| crystal | space group | functional | result |
|---|---|---|---|
| hexagonal Li2IrSi3 | P6_3/mmc, #194 | r2SCAN | 5d orbital population per Ir atom (occupied states) 8.2; band center ε_5d − E_F of occupied Ir states -3.22 eV; 3p orbital population per Si atom (occupied states) 3.0; band center ε_3p − E_F of occupied Si states -4.07 eV |
| monoclinic K2SrPbF8 | P2/m, #10 | r2SCAN | 3p orbital population per K atom (occupied states) 6.0; mean energy of the filled potassium 3p states measured from the valence band edge -9.57 eV; 6s orbital population per Pb atom (occupied states) 0.8; mean energy of the filled lead 6s states measured from the valence band edge -6.83 eV; 6p orbital population per Pb atom (occupied states) 0.7; mean energy of the filled lead 6p states measured from the valence band edge -3.75 eV |
| monoclinic Mg3CrBr8 | C2/m, #12 | r²SCAN+U+rVV10 | 3d orbital population per Cr atom (occupied states) 4.6; mean energy of the filled chromium 3d states measured from the valence band edge -2.15 eV; 4p orbital population per Br atom (occupied states) 5.6; mean energy of the filled bromine 4p states measured from the valence band edge -3.43 eV |
| BaCu2GaGe | P4/nmm | r2SCAN | 5p orbital population per Ba atom (occupied states) 6.0; band center ε_5p − E_F of occupied Ba states -13.08 eV; 3d orbital population per Cu atom (occupied states) 9.7; band center ε_3d − E_F of occupied Cu states -3.08 eV; 4s orbital population per Ga atom (occupied states) 1.4; band center ε_4s − E_F of occupied Ga states -5.91 eV |
| monoclinic Ti6TaPt5 | P2/m, #10 | r2SCAN | 3d orbital population per Ti atom (occupied states) 2.8; band center ε_3d − E_F of occupied Ti states -2.20 eV; 5d orbital population per Ta atom (occupied states) 4.3; band center ε_5d − E_F of occupied Ta states -1.62 eV; 5d orbital population per Pt atom (occupied states) 8.9; band center ε_5d − E_F of occupied Pt states -4.20 eV |
| tetragonal Ca2CuAu3Ge4 | P-4m2, #115 | r2SCAN | 4p orbital population per Ge atom (occupied states) 3.3; band center ε_4p − E_F of occupied Ge states -3.31 eV |
| tetragonal Sr2Cu4AgGe3 | P-4m2, #115 | r2SCAN | 3d orbital population per Cu atom (occupied states) 9.7; band center ε_3d − E_F of occupied Cu states -3.12 eV; 4d orbital population per Ag atom (occupied states) 9.9; band center ε_4d − E_F of occupied Ag states -5.23 eV; 4s orbital population per Ge atom (occupied states) 1.6; band center ε_4s − E_F of occupied Ge states -8.52 eV |
| Nb6ZnIn | Cmmm | r2SCAN | 5p orbital population per In atom (occupied states) 2.4; band center ε_5p − E_F of occupied In states -2.61 eV |
| triclinic Mn2Pd6Sn | P-1, #2 | r2SCAN | 3d orbital population per Mn atom (occupied states) 5.4; band center ε_3d − E_F of occupied Mn states -3.31 eV; 4d orbital population per Pd atom (occupied states) 9.4; band center ε_4d − E_F of occupied Pd states -2.87 eV; 5s orbital population per Sn atom (occupied states) 1.3; band center ε_5s − E_F of occupied Sn states -8.34 eV |
| monoclinic CsTaI6 | C2/c, #15 | r²SCAN+rVV10 | 5p orbital population per Cs atom (occupied states) 6.0; mean energy of the filled cesium 5p states measured from the valence band edge -7.74 eV; 5d orbital population per Ta atom (occupied states) 3.6; 5p orbital population per I atom (occupied states) 5.3; mean energy of the filled iodine 5p states measured from the valence band edge -1.81 eV |
| monoclinic Na3AgU2Se6 | C2/m, #12 | r²SCAN+rVV10 | 4d orbital population per Ag atom (occupied states) 9.9; band center ε_4d − E_F of occupied Ag states -3.75 eV; 6d orbital population per U atom (occupied states) 2.4; 5f orbital population per U atom (occupied states) 2.9; band center ε_5f − E_F of occupied U states -1.05 eV; 4p orbital population per Se atom (occupied states) 4.7 |
| rhombohedral ZrTi6Ge4 | R-3m, #166 | r2SCAN | 4p orbital population per Ge atom (occupied states) 3.2; band center ε_4p − E_F of occupied Ge states -2.99 eV |
| monoclinic K2TiPo3 | C2/c, #15 | r²SCAN+rVV10 | 3p orbital population per K atom (occupied states) 6.0; mean energy of the filled potassium 3p states measured from the valence band edge -14.54 eV; 3d orbital population per Ti atom (occupied states) 2.7; mean energy of the filled titanium 3d states measured from the valence band edge -1.91 eV; 6p orbital population per Po atom (occupied states) 4.7; mean energy of the filled polonium 6p states measured from the valence band edge -1.97 eV |
| SnAs4S7 | P21/m | r²SCAN+rVV10 | 5s orbital population per Sn atom (occupied states) 1.8; mean energy of the filled tin 5s states measured from the valence band edge -5.78 eV; 5p orbital population per Sn atom (occupied states) 1.7; 4s orbital population per As atom (occupied states) 1.9; mean energy of the filled arsenic 4s states measured from the valence band edge -10.99 eV; 4p orbital population per As atom (occupied states) 2.7 |
| monoclinic TlCoCrF6 | Cm, #8 | r²SCAN+U | 6s orbital population per Tl atom (occupied states) 1.9; mean energy of the filled thallium 6s states measured from the valence band edge -3.28 eV; 6p orbital population per Tl atom (occupied states) 0.3; mean energy of the filled thallium 6p states measured from the valence band edge -3.96 eV; 3d orbital population per Co atom (occupied states) 7.1; mean energy of the filled cobalt 3d states measured from the valence band edge -2.17 eV |
| orthorhombic CaYAgTe2Se | Cmcm, #63 | r²SCAN+rVV10 | 4d orbital population per Ag atom (occupied states) 9.8; mean energy of the filled silver 4d states measured from the valence band edge -4.49 eV; 4d orbital population per Y atom (occupied states) 1.9; 5s orbital population per Te atom (occupied states) 1.8; mean energy of the filled tellurium 5s states measured from the valence band edge -10.88 eV; 5p orbital population per Te atom (occupied states) 4.9 |